1. monoclinic VRhO4 (P2/c): SCAN formation energy -1.9 eV per atom
2. orthorhombic Li2SiS3 (Cmc21): DFT (r2SCAN) formation energy -1.2 eV per atom